Formula, Symmetry, Case, Theory, Remark, top zone-centre optical mode [1/cm]
trigonal Hg3Se5TeZn3, P3m1, -, PET-OMAD-S (machine-learned potential), without LO-TO splitting, 223
Fe3Al, Fm-3m, +1% biaxial strain in the (001) plane, SevenNet-0 (machine-learned potential), without LO-TO splitting, 335
tetragonal Al4CuRh2, P4/mmm, -, PET-MAD-S 1.6 (machine-learned potential), without LO-TO splitting, 350
monoclinic Cl5F3Pt2, Cm, -, HSE06, without LO-TO splitting, 667
Cu2SnTe3, Imm2, -, PET-MAD-S 1.6 (machine-learned potential), without LO-TO splitting, 185
hexagonal HgPb5Se4Te2, P-6m2, -, r²SCAN, without LO-TO splitting, 162
tetragonal GaIn2P3, I-4m2, (001)-plane biaxial strain: -2.25%, PBEsol, without LO-TO splitting, 354
tetragonal CGaLaTi2, P4/mmm, -, PBEsol, without LO-TO splitting, 542
monoclinic BS3Y, C2/m, -, PET-OMAD-S (machine-learned potential), without LO-TO splitting, 689
tetragonal Nb4W, I4/m, (001)-plane biaxial strain: -0.75%, r²SCAN, without LO-TO splitting, 224
cubic FeSbV, F-43m, at 2.5 GPa, LDA, without LO-TO splitting, 298
rhombohedral O6PbSn2Sr, R3, "ε_[0001] = +1.6%, uniaxial", PBEsol, without LO-TO splitting, 584
rhombohedral MoRu3Si4, R3, -, r²SCAN, without LO-TO splitting, 432
monoclinic copper aluminum diselenide, Pm, at 0.5 GPa, vdW-DF2, without LO-TO splitting, 338
monoclinic I4Li2Mg, C2/m, -, PBEsol, without LO-TO splitting, 324
hexagonal AlAsHNa, P6_3mc, -, PET-MAD-S 1.6 (machine-learned potential), without LO-TO splitting, 1656
monoclinic Al3As2GaPSb, Pm, -, HSE06, without LO-TO splitting, 413
monoclinic Cl3Mg3P, Pm, -, PET-OMat-S (machine-learned potential), without LO-TO splitting, 420
orthorhombic Ni4PbSc, Cmmm, -, r²SCAN, without LO-TO splitting, 327
tetragonal MgNb2Ni3, P4/mmm, (001)-plane biaxial strain: -0.8%, PET-OMAD-S (machine-learned potential), without LO-TO splitting, 285
tetragonal AuCs5I4, I4/mmm, -, r²SCAN+D3(BJ)-ATM, without LO-TO splitting, 78
tetragonal BaF5Sc, P4/mmm, at the lattice parameters of BaYF5, r²SCAN, without LO-TO splitting, 457
cubic CuHf2Ru, Fm-3m, "ε_[110] = +0.8%, uniaxial", r²SCAN, without LO-TO splitting, 162
orthorhombic Al4O10SnTi, Amm2, -, PBEsol, without LO-TO splitting, 857
tetragonal Nb2NiRu, P4/mmm, -, HSE06, without LO-TO splitting, 257
In2Ga2S5Se, C2, -, MACE-MPA-0 (machine-learned potential), without LO-TO splitting, 315
ScInN2, I41/amd, at 7.5 GPa, r²SCAN, without LO-TO splitting, 547
monoclinic Br2ClInSr, P2_1/m, (001)-plane biaxial strain: -1.2%, r²SCAN, without LO-TO splitting, 190
trigonal Al2C3Ta, P-3m1, -, r²SCAN, without LO-TO splitting, 683
rhombohedral As7NSi4, R3, -, PBEsol, without LO-TO splitting, 491
trigonal strontium zinc oxide, P3_121, -, HISS, without LO-TO splitting, 670
Al4SbAsBi2, I-4, -, MACE-MPA-0 (machine-learned potential), without LO-TO splitting, 289